Simulation summary

Cu2AlGaS4 (I-4) by DFT-PBEsol (remark: doubtful: it includes the strain energy of another functional's geometry) → ΔH_mix relative to CuGaS2 (I-42d) and CuAlS2 (I-42d) 1.947 meV/atom